formula & case & method & remark & final-state partial charge on C from Bader analysis, including the charge of the core hole [e] & extra electrons in the adsorbate's Bader volumes with the core hole relative to the ground state (overestimate of charge transfer) \\
\hline
bare 4H-SiC(11-20) & C atom (bonded to 2 H, C and S) of intact adsorbed EtSH, coverage 0.93 per nm² & r2SCAN on r2SCAN+rVV10 geometries & at best metastable, as a reacted form is lower; less sure, as electrons probably drifted into a level that the hole pulls down & -1.08 & 0.31 \\